Computed values

We ran RPBE on copper self-diffusion along the Σ9 (114) symmetric grain boundary ([1-10] tilt axis) in fcc copper (remark: the same calculation in r2SCAN missed its lab check) and found that its activation energy for Cu vacancy migration along [1-10] is 0.24 eV, its activation energy for Cu vacancy migration along [22-1] is 0.52 eV, its energy barrier for migration of copper self-interstitials parallel to [1-10] is 0.30 eV and its energy barrier for migration of copper self-interstitials parallel to [22-1] is 0.43 eV.